Calculated properties

At the LAK on r2SCAN geometries level, an In atom (bonded to 5 O; 3.39 Å from the defect) at an O vacancy holding one H (charge -1; as H on metal; the missing O was bonded to 3 Ga; nearest metals Ga at 1.9 Å, Ga at 2.4 Å, Ga at 2.5 Å, Ga at 2.7 Å and Zn at 3.4 Å) in a-InGaZnO4 obtained at a quenching rate of 3 K ps⁻¹ (remark: such values missed their lab check, which had only other elements; a learned potential made the glass; it may ionize in a larger cell; metals trap two of the electrons, and in HSE06 such forms are almost never as stable as charge +1) shows a ¹¹⁵In NMR quadrupolar coupling parameter C_Q of -353 MHz.